DFT results

c-In2O3, O-Mo pair (O_i–Mo_In), charge 0, C1 symmetry, local vibrational mode: the 2nd highest of 6 | r2SCAN meta-GGA | share of the mode's kinetic energy (on an O 2.39 Å from the defect's O): 0.43 | share of the mode's kinetic energy (on an O 2.31 Å from the defect's O): 0.19 | share of the mode's kinetic energy (on the defect's O): 0.16 | share of the mode's kinetic energy (on an O 2.49 Å from the defect's O): 0.07 | share of the mode's kinetic energy (on a nearby O): 0.04
ordered Hf0.5Zr0.5O2 in Pc, H-W pair (H_i–W_Hf), polar orthorhombic phase, Hf and Zr in alternate (001) planes, charge 0, C1 symmetry, local vibrational mode: the highest of 3, mainly a stretch of W-H | r2SCAN meta-GGA | share of the mode's kinetic energy (on the defect's H): 0.99
zinc-blende SiC, P-B pair (P_Si–B_Si), 3C polytype, charge 0, Cs symmetry, local vibrational mode: the highest of 4, mostly of atoms other than the defect's P and B, in a phonon gap | r2SCAN meta-GGA | share of the mode's kinetic energy (on a C 1.83 Å from the defect's P, the higher in share of 2 such): 0.31 | share of the mode's kinetic energy (on a C 1.83 Å from the defect's P, the lower in share of 2 such): 0.31 | share of the mode's kinetic energy (on a C 1.84 Å from the defect's P): 0.15
wurtzite ZnO in P63mc, Al on Zn's site next to Mg on Zn's site, charge +1, Cs symmetry, local vibrational mode: the highest of 9 | r2SCAN meta-GGA | share of the mode's kinetic energy (on the defect's Al): 0.40 | share of the mode's kinetic energy (on an O 1.79 Å from the defect's Al, the higher in share of 2 such): 0.29 | share of the mode's kinetic energy (on an O 1.79 Å from the defect's Al, the lower in share of 2 such): 0.25 | angle of the motion from the c axis (for the defect's Al): 89 degrees